Computed values

At the DFT-PBEsol level, LaRhGeO (P4/nmm) shows a mean atomic volume of 17.9 Å³ per atom.